Task: estimate the DFT-r2SCAN result for Ge1 Ni1 Sc1 in #186 (lattice fixed to that of ScNiSn).
Answer: mean distance to the nearest neighbour 2.649 Å and mean distance from the Ge site to its 10 nearest neighbours 2.858 Å